hydroxylated m-HfO2(-111) (2.3 terminal OH/nm², 2.3 bridging OH/nm²), reaction RuCp2 → Ru(C5H5)* + C5H5* (RuCp2 = bis(cyclopentadienyl)ruthenium), lateral cell area 1.31 nm², under 10 Pa of gas; transition-state theory on r2SCAN+rVV10 (remark: this method missed its lab check on sticking probabilities; the adsorbed and transition states count from slightly different forms of the surface; with estimated vibrations); lg(A/s⁻¹) for the forward reaction of the adsorbed reactant, T = 250 °C 12.5; log10[k(250 °C)/s⁻¹] for the adsorbed precursor state reacting -5.8